Calculated properties

CaO6V2 (space group C2/m), rhenium atom occupying a vanadium lattice site, Re doping level: 16.7% by PBEsol (remark: doubtful: the cell isn't fully relaxed) => total magnetic moment per cell 0.000 μ_B, largest local magnetic moment (spin contribution) 0.233 μ_B